Calculated properties

Crystal  System  Functional  Distance from the Ta atom to its nearest neighbour, P (charge +3) [Å]  Distance from the Ta atom to its nearest neighbour, Al (charge +2) [Å]  Distance from the Ta atom to its nearest neighbour, Al (charge +1) [Å]  Distance from the Ta atom to its nearest neighbour, Al (charge 0) [Å]
B3 AlP  tantalum at an interstitial site (Ta_i)  DD-RSH-CAM  2.58  2.61  2.53  2.52